Calculated properties

DFT (r2SCAN) gives TaMnRu$_2$ (space group Fm$\bar{3}$m, no. 225) a max. atomic moment of 3.83 μB, a magnetization of 0.00 T, a modulus of the electron spin polarization P(E$_F$) of 0.00 % and an energy gain of the FM state over the most stable alternative spin configuration of -6 meV per magnetic atom.

r²SCAN+rVV10 gives Fe$_3$Al$_2$Ge (space group P6$_3$/mmc, no. 194) a max. atomic moment of 2.30 μB, a magnetization of 0.00 T, a modulus of the electron spin polarization P(E$_F$) of 0.00 % and an energy gain of the FM state over the most stable alternative spin configuration of -52 meV per magnetic atom.

r²SCAN+rVV10 predicts that Ag$_{16}$PtIn$_{15}$Te$_{24}$Se$_8$ (space group P1, no. 1) has a max. atomic moment of 0.69 μB, a magnetization of 0.00 T and an energy gain of the FM state over the most stable alternative spin configuration of -29 meV per magnetic atom.

DFT (r2SCAN) predicts that UGd₂S₅ (space group Pnma) (remark: the magnetic order is undecided) has a max. atomic moment of 6.99 μB, a magnetization of 0.13 T and an energy gain of the FM state over the most stable alternative spin configuration of -1 meV per magnetic atom.

DFT (r2SCAN) gives MnRh$_4$ (space group I4/m, no. 87) a max. atomic moment of 3.74 μB, a magnetization of 0.00 T, a modulus of the electron spin polarization P(E$_F$) of 0.00 % and an energy gain of the FM state over the most stable alternative spin configuration of -97 meV per magnetic atom.

DFT (r2SCAN) predicts that Cu$_6$ZrO$_8$ (space group Fm$\bar{3}$m, no. 225) has a max. atomic moment of 0.56 μB, a magnetization of 0.00 T and an energy gain of the FM state over the most stable alternative spin configuration of -80 meV per magnetic atom.

DFT (r2SCAN) gives Li$_4$Cr$_3$Ti$_3$V$_2$O$_{16}$ (space group Cm, no. 8) a max. atomic moment of 2.36 μB, a magnetization of 0.25 T and an energy gain of the FM state over the most stable alternative spin configuration of -3 meV per magnetic atom.

DFT (r2SCAN) gives Sc$_6$Ga$_2$O (space group P2$_1$/c, no. 14) (remark: the magnetic order is undecided) a max. atomic moment of 0.30 μB, a magnetization of 0.25 T, a modulus of the electron spin polarization P(E$_F$) of 37 % and an energy gain of the FM state over the most stable alternative spin configuration of 1 meV per magnetic atom.

r²SCAN+U gives Ca$_2$VO$_3$ (space group P$\bar{3}$m1, no. 164) a max. atomic moment of 2.22 μB, a magnetization of 0.00 T and an energy gain of the FM state over the most stable alternative spin configuration of -101 meV per magnetic atom.

r²SCAN0 predicts that Ca$_{16}$MnZr$_{15}$O$_{48}$ (space group P$\bar{1}$, no. 2) (remark: the magnetic order is undecided) has a max. atomic moment of 2.73 μB and a magnetization of 0.03 T.

DFT (r2SCAN) gives La$_{12}$Ni$_6$O$_{25}$ (space group C222, no. 21) (remark: the magnetic order is undecided) a max. atomic moment of 1.43 μB, a magnetization of 0.07 T, a modulus of the electron spin polarization P(E$_F$) of 28 % and an energy gain of the FM state over the most stable alternative spin configuration of -1 meV per magnetic atom.

DFT (PBEsol) gives Rh$_{36}$IrSn$_{23}$ (space group R3, no. 146) (remark: the magnetic order is undecided) a max. atomic moment of 0.30 μB, a magnetization of 0.01 T, a modulus of the electron spin polarization P(E$_F$) of 19 % and an energy gain of the FM state over the most stable alternative spin configuration of 0.0 meV per magnetic atom.

DFT (r2SCAN) gives Th$_4$C$_2$O (space group C2/m, no. 12) (remark: the magnetic order is undecided) a max. atomic moment of 0.08 μB, a magnetization of 0.00 T and a modulus of the electron spin polarization P(E$_F$) of 0.00 %.

DFT (r2SCAN) gives Ti$_3$MoRh (space group Cmcm, no. 63) (remark: the magnetic order is undecided) a max. atomic moment of 0.36 μB, a magnetization of 0.00 T, a modulus of the electron spin polarization P(E$_F$) of 0.00 % and an energy gain of the FM state over the most stable alternative spin configuration of -4 meV per magnetic atom.

r²SCAN0 gives Ba24Sr11AlO36 (space group Pm) (remark: the magnetic order is undecided) a max. atomic moment of 0.05 μB and a magnetization of 0.01 T.

Measurements on ZnFe2O4 (Fd-3m) find an ordered moment of 4 μB (spinel, for Fe, extrapolated to 0 K). Measurements on ZnFe2O4 (spinel, Fd-3m) find a saturation magnetisation of 0.088 T (film, nanostructure, sputtered, annealed 500 C in air, nanocrystalline, residual cation disorder, field in plane). r²SCAN+U predicts that normal spinel zinc ferrite has a max. atomic moment of 4.01 μB, a magnetization of 0.00 T and an energy gain of the FM state over the most stable alternative spin configuration of -6 meV per magnetic atom.